First-principles data

rhombohedral In2B3N3As2 (space group R3m, rhombohedral); vdW-DF-cx; calculated electronic band gap: 0.0 eV
orthorhombic Mo7CrN8 (space group Pmm2, orthorhombic), +2.4% biaxial strain in the (001) plane; GGA-PBEsol; calculated electronic band gap: 0.0 eV
rhombohedral VTaGe2 (space group R-3m, rhombohedral); GGA-PBE; calculated electronic band gap: 0.0 eV
rhombohedral ScSbSe2Te (space group R3m, rhombohedral); HSEsol; calculated electronic band gap: 0.7 eV
monoclinic InGaAl6N8 (space group Pm, monoclinic), +1.2% uniaxial strain along [010]; LDA; calculated electronic band gap: 2.6 eV
SrIn2S4 (space group Cccm); PW91; calculated electronic band gap: 2.2 eV
cubic barium titanate (space group Pm-3m, cubic); GW (G0W0 from PBE); calculated electronic band gap: 3.1 eV; vs observed: band gap = 3.41 eV (thermal gap from high-temperature equilibrium conductivity (above 600 C), conductivity minimum vs PO2)
Ga2SeS, sheet; PBE0@PBE; calculated electronic band gap: 3.5 eV
dolomite-type MgCdC2O6; HSE06@PBE; calculated electronic band gap: 5.4 eV
sulvanite-type copper tantalum sulfide; rSCAN; calculated electronic band gap: 2.1 eV; vs observed: band gap = 2.75 eV (sulvanite)
sobolevskite (PdBi), on the lattice of PdTe; r²SCAN; calculated electronic band gap: 0.0 eV; vs observed: unstrained PdBi (orthorhombic, Cmc21): band gap = 0 eV (a metal, no gap)
HfGe4SiN8 (space group C2/m); HSE06@PBE; calculated electronic band gap: 2.2 eV